We ran r²SCAN on strontium niobium oxide (Sr2Nb2O7) (No. 12) and found that its modulus of rigidity (G) is 22 GPa and its Young's modulus is 60 GPa.
We ran r²SCAN on K2Te3O7 (No. 2) and found that its modulus of rigidity (G) is 12 GPa and its Young's modulus is 31 GPa.